1. gas-phase reaction HCl → Cl + H: ωB97M(2)//PBE0-D3(BJ) (remark: not checked against measurements) molar reaction enthalpy at 298 K 428.9 kJ mol⁻¹
2. gas-phase reaction AlH2(CH3) → AlH + CH4: r2SCAN-D4//PBE0-D3(BJ) (remark: not checked against measurements) molar reaction enthalpy at 298 K 130.0 kJ mol⁻¹
3. gas-phase reaction SiI3OCH(CH2N(CH3)2)(CH3) → SiI3OC(CH2)(CH3) + HN(CH3)2: CCSD(T)//PBE0-D3(BJ) (remark: not checked against measurements) molar reaction enthalpy at 298 K 80.4 kJ mol⁻¹
4. gas-phase reaction TaH3Cp2 → TaHCp2 + H2: r2SCAN+rVV10//PBE0-D3(BJ) (remark: not checked against measurements) molar reaction enthalpy at 298 K 127.8 kJ mol⁻¹
5. the gas-phase addition MoO2I2 + H2 → Mo(OH)2I2: r2SCAN-D4//ωB97X-D3(BJ) (remark: not checked against measurements) ΔH of reaction at 298 K 43.6 kJ mol⁻¹
6. gas-phase proton-transfer reaction BCl3 + HI → BCl2I + HCl: PBE0-D3(BJ)//ωB97X-D3(BJ) ΔH of reaction at 298 K 25.8 kJ mol⁻¹
7. gas-phase reaction Si(CH3)3(N(C(CH3)(NCH3))(CH3)) → Si(CH3)(N(C(CH3)(NCH3))(CH3)) + C2H6: r2SCAN+rVV10//PBE0-D3(BJ) (remark: not checked against measurements) molar reaction enthalpy at 298 K 167.0 kJ mol⁻¹
8. gas-phase reaction Ni(EtCp)2 + HF → Ni(EtCp)F + EtCpH: r2SCAN-D4//PBE0-D3(BJ) (remark: not checked against measurements) enthalpy change of the reaction at 298 K 62.4 kJ mol⁻¹
9. the gas-phase protolysis Pt(CH3)2(cod) + N2H4 → Pt(NH2NH)(CH3)(cod) + CH4, cod: 1,5-cyclooctadiene: r2SCAN-D4//ωB97X-D3(BJ) (remark: the same calculation in ωB97M-V missed its lab check on transition metals' reaction enthalpies) ΔH of reaction at 298 K -43.0 kJ mol⁻¹
10. gas-phase silylation IrCp(CO)2 + SiH4 → Ir(SiH3)(CO)2 + CpH: ωB97M-V//ωB97X-D3(BJ) (remark: not checked against measurements) ΔH of reaction at 298 K 151.3 kJ mol⁻¹, reaction free energy ΔG at 100 °C and 1 bar 134.0 kJ mol⁻¹, reaction free energy ΔG at 200 °C and 1 bar 129.4 kJ mol⁻¹, reaction free energy ΔG at 300 °C and 1 bar 124.9 kJ mol⁻¹, reaction free energy ΔG at 400 °C and 1 bar 120.5 kJ mol⁻¹
11. gas-phase abstraction from SiH3N(CH3)2 by atomic chlorine to form SiH2N(CH3)2 and HCl: ωB97M-V//ωB97X-D3(BJ) ΔH of reaction at 298 K -56.4 kJ mol⁻¹, reaction free energy ΔG at 100 °C and 1 bar -64.8 kJ mol⁻¹, reaction free energy ΔG at 200 °C and 1 bar -67.2 kJ mol⁻¹, reaction free energy ΔG at 300 °C and 1 bar -69.6 kJ mol⁻¹, reaction free energy ΔG at 400 °C and 1 bar -72.0 kJ mol⁻¹
12. the gas-phase reaction MoOBr2 → MoBr2 + O: ωB97M(2)//PBE0-D3(BJ) (remark: not checked against measurements) molar reaction enthalpy at 298 K 673.0 kJ mol⁻¹